monoclinic Sc2TiSiO7(010) in Cm, monoclinic, 4.3 Å film by LDA => avg. NN distance r_NN 1.760 Å, extent of the slab's atomic coordinates along the surface normal 3.096 Å, shortest interatomic distance d_min 1.606 Å
tetragonal gallium aluminum phosphide GaAlP2(100) in P-4m2, tetragonal, 13.4 Å film by LDA => avg. NN distance r_NN 2.326 Å, extent of the slab's atomic coordinates along the surface normal 11.89 Å, shortest interatomic distance d_min 2.300 Å